First-principles data

HSE06 hybrid DFT gives a nearest-neighbor N_O–Al_Hf pair in ferroelectric orthorhombic HfO2 (charge +3, spin 1/2, on the O site with 3 Hf at a mean 2.10 Å, about C1 symmetry, nucleus: O with 1 Al at 1.89 Å and 3 Hf at 2.15 to 2.26 Å, 2.59 Å from the atom with the most spin) (remark: the electron may be partly the host's own) a ¹⁷O Fermi contact term of -0.60 MHz, a ¹⁷O anisotropic hfi parameter (A∥ − a)/2 of -2.10 MHz, a ¹⁷O quadrupolar coupling constant CQ of -1.99 MHz, a η of 0.55, a local spin population from Voronoi analysis of 0.011 electrons and a l = 1 component of the spin population in the atom's PAW sphere of 0.008 electrons.